Computed values

According to DLPNO-CCSD(T)/CBS//B3LYP-D4 plus ωB97M-V/SMD solvation, F⁻-induced Si–O bond scission of Si(OH)3-OH in water (1 further explicit water, etchant at 1 mol/L, associative path) (remark: this method missed its lab check; the change with temperature is unreliable; with so few waters the barrier may be far off) has a per-bond log10 TST rate (rate in s⁻¹) for 1 M etchant at T = 80 °C of 4.4. According to DFT-PBEsol, F diffusion along the coincidence interface of Rh(111) with N-terminated WC-type TaN(0001) (matched at 16:13 surface cells, rotated by 13.9°, TaN strained by 1.5% and 1.5%) (remark: the same calculation in r2SCAN missed its lab check; an idealized interface) has a substitutional F energy relative to the most stable F site there of 0.00 eV and an E(F_Rh + V_Rh pair) − E(most stable F state there) of 0.13 eV. According to r2SCAN with half a core hole, an O atom (neighbours Ga at 1.80 Å (which has 4 O), Ga at 1.86 Å (5 O), In at 2.33 Å (6 O); 2.6 Å from the defect) at an O vacancy (charge 0; the missing O was bonded to 3 Ga; nearest metals Ga at 1.6 Å, Ga at 2.0 Å, Ga at 2.1 Å, In at 3.3 Å and Ga at 3.4 Å) in amorphous In-Ga oxide (In:Ga = 1:2) (1 eV broadening, energy scale calibrated to ZnO's measured peak) (remark: such values missed their lab check; a learned potential made the glass; includes a lasting rearrangement of the glass) has an O K-edge XANES onset energy at σ = 0.25 Mb of 531.96 eV, a center of mass of the O K-edge XAS spectrum between 528 and 548 eV of 539.03 eV, an O K-edge XAS peak position (1st of 2 peaks) of 535.2 eV and a hν at the 2nd of 2 O K-edge absorption maxima of 537.9 eV. According to DFT-HSE06, Hf on Ta's site in ferroelectric LiTaO3 (R3c) (with the pure elements as reservoirs) (remark: a hybrid suits this metal reservoir poorly; not checked against measurements) has a formation energy at the VBM for charge state +1 of 0.19 eV. At the ωB97M-V//r2SCAN+rVV10 level, the ligand transfer F* + SOCl2 → Cl* + SOFCl, which hands Cl to the added Al atom (originally bonded to 5 F) on α-AlF3(01-12) with one added AlF3 unit (1.92 nm² cell) (remark: r2SCAN+rVV10 missed its lab check on barriers; a lower path may exist; the barrier may be largely the molecule's release from another site) shows a ΔE‡ relative to the adsorbed state of 2.65 eV, an apparent activation barrier relative to the separated reactants of 1.05 eV and an ETS − E_products(ads) of 2.18 eV. At the r2SCAN+rVV10 level, single Cd atom on freestanding pristine monolayer GaS (remark: this method missed its lab check) shows a −ΔE_ads at the most stable site, relative to the free atom of 0.15 eV, a saddle-point energy for permeation relative to the free atom of 2.56 eV, a relative energy of the deepest site (zero: Cd atom in its bulk) of 1.18 eV and a relative energy of the pass-through transition state (zero: Cd atom in its bulk) of 3.89 eV. According to RPBE//rev-vdW-DF2, the surface step Si(CH3)2(CHCH2)* → Si(CH3)2* + CH2CH* on aluminum/copper-terminated η2-CuAl(001), cell axes b < c < a has an Ea from the adsorbed reactant of 1.49 eV. At the DFT-HSE06 level, an O atom (bonded to 3 Hf at 2.04 to 2.11 Å; 2.5 Å from the defect's centre; 3.8 Å into the amorphous HfO2 from the interface) at an O vacancy (charge +1; spin moment 1 μB; 3.2 Å into the amorphous HfO2 from the interface) in a stack of HfO2 film on the Si(001) substrate (remark: one small model of the interface) shows a q_IAO(O) in the ground state of -0.73 e.